First-principles data

Q: What does r2SCAN+U give for ZnSc2CrO6 [P1]?
A: The average volume per atom is 11.0 Å^3/atom.

Q: What does r2SCAN+rVV10 give for Mn5TeCl9 [P2_1/c]?
A: The ΔHf is -1.51 eV per atom.

Q: What does r²SCAN give for Gd2SiO5 [P2_1/c] (remark: the magnetic order is undecided)?
A: The highest magnetic moment on any atom is 6.87 Bohr magnetons, the μ0M is 0.00 T and the energetic preference for ferromagnetism over the lowest-lying alternative ordering is -2 meV per magnetic atom.

Q: What does r²SCAN give for Ta6Co7 [R-3m]?
A: The compression modulus is 211 GPa.

Q: What does r²SCAN give for YScZrO5 [P4mm]?
A: The calculated density is 4.14 g cm⁻³, the formation energy ΔEcp relative to the most competing phases is 104 meV/atom and the atomisation energy per atom is 7.24 eV per atom.

Task: estimate the r²SCAN result for CaMnNbN3 [Cc].
Answer: magnetic moment per atom 0.00 μB/atom

Q: What does r²SCAN give for ordered Sr0.4Ca0.6O [Pmmn]?
A: The average volume per atom is 15.1 Å^3/atom.

Q: What does r2SCAN+U give for InCr2W2O3F9 [R32]?
A: The highest magnetic moment on any atom is 2.35 Bohr magnetons, the μ0M is 0.00 T and the energetic preference for ferromagnetism over the lowest-lying alternative ordering is -26 meV per magnetic atom.